First-principles data

We ran WC on orthorhombic Ga₅P₃As₂ (Imm2) (remark: doubtful: it includes the strain energy of another functional's geometry) and found that its formation enthalpy is -0.36 eV atom⁻¹. When SrScAgS3 (Cmcm) is calculated with MACE-MPA-0+D3(BJ) (machine-learned potential), the formation enthalpy is -1.63 eV atom⁻¹. We ran DFT-PBEsol on orthorhombic ZrSc₃N₄ (Cmmm) and found that its formation enthalpy is -2.09 eV atom⁻¹. We ran DFT-PBEsol on trigonal SrGeTeO₆ (P312) and found that its formation enthalpy is -1.89 eV atom⁻¹. When orthorhombic In₂BN₂P (Imm2) is calculated with DFT (r2SCAN), the formation enthalpy is -0.23 eV atom⁻¹. We ran hybrid DFT (HSE06) on hexagonal GaTi₃N₂ (P6₃/mmc) (remark: doubtful: it includes the strain energy of another functional's geometry) and found that its formation enthalpy is -1.47 eV atom⁻¹. When monoclinic Bi₂CaS₂O₂ (Cm) is calculated with DFT (r2SCAN), the formation enthalpy is -1.31 eV atom⁻¹. We ran DFT-PBEsol on tetragonal AlReSi (P4/nmm) and found that its formation enthalpy is -0.53 eV atom⁻¹.